Computed values

formula, case, theory, remark, quadrupole coupling C_Q of ⁶⁷Zn [MHz], field-gradient asymmetry η
amorphous InGaZnO4 (cooled at 3 K/ps), "Zn atom (bonded to 4 O; to 5 O without the defect; 2.46 Å from the defect) at an O vacancy holding two H (charge 0; as two H on metals; the missing O was bonded to 1 In, 1 Ga and 2 Zn; nearest metals Ga at 1.9 Å, Zn at 2.2 Å, In at 2.4 Å, Zn at 2.5 Å and Ga at 3.5 Å)", r²SCAN, such values missed their lab check; a learned potential made the glass, -36.0, 0.73
amorphous In-Zn oxide (In:Zn = 1:3), "Zn atom (bonded to 4 O at 1.93 to 2.07 Å), defect-free, quenched sample 2", r²SCAN, such values missed their lab check; a learned potential made the glass, 22.1, 0.40